## AlN (aluminum nitride), pair made of substitutional Hf on the Al site and substitutional Hf on the Al site (Hf_Al–Hf_Al), charge 0, spin 1, about Cs symmetry, nucleus: N with 2 Al at 1.80 to 1.85 Å and 2 Hf at 2.06 Å, 2.06 Å from the atom with the most spin
hybrid DFT (HSE06) results
remark: the ground state is unsure
¹⁴N HFC principal value Aii (lowest in magnitude): 0.50 MHz
¹⁴N principal hyperfine coupling constant (middle by magnitude): -1.69 MHz
principal ¹⁴N hyperfine coupling constant of largest magnitude: 2.80 MHz
part of the ¹⁴N hyperfine constant a_iso due to core-electron spin polarization: -1.48 MHz